Computed values

formula, system, method, remark, result
cluster of 4 Cu atoms on α-cristobalite SiO2(101) with 4.9 surface Cl per nm², lowest heaped or upright form, r2SCAN+rVV10, -, shortest Cu-Cu distance within the cluster 2.22 Å; shortest distance to a surface Cl atom 2.23 Å; net Bader charge on the cluster 0.03 e; net Hirshfeld spin moment on the cluster 0.0 μB; adhesion energy against the free cluster frozen in this shape (positive if bound) 1.14 eV
3-atom Cu cluster on bare Ta-terminated θ-TaN(0001), lowest flat-lying form, DFT-PBEsol, -, shortest Cu-Cu distance within the cluster 2.62 Å; shortest distance to a surface Ta atom 2.49 Å; net Bader charge on the cluster -1.13 e; net Hirshfeld spin moment on the cluster 0.0 μB; adhesion energy against the free cluster frozen in this shape (positive if bound) 9.24 eV
"a 4-atom Cu cluster on Si(100)-(2×1), with one Cl on each dimer atom", lowest flat-lying form, r2SCAN+rVV10, an atom lies within the surface; the flat form isn't level, shortest Cu-Cu distance within the cluster 2.30 Å; shortest distance to a surface Cl atom 2.22 Å; net Bader charge on the cluster 0.13 e; net Hirshfeld spin moment on the cluster 0.0 μB; adhesion energy against the free cluster frozen in this shape (positive if bound) 5.12 eV
a 3-atom Cu cluster on bare AlN(10-10), lowest heaped or upright form, r2SCAN+rVV10, "the heaped form may be barely stable, or a saddle", shortest Cu-Cu distance within the cluster 2.29 Å; shortest distance to a surface N atom 1.88 Å; net Bader charge on the cluster 0.11 e; net Hirshfeld spin moment on the cluster 0.3 μB; adhesion energy against the free cluster frozen in this shape (positive if bound) 4.16 eV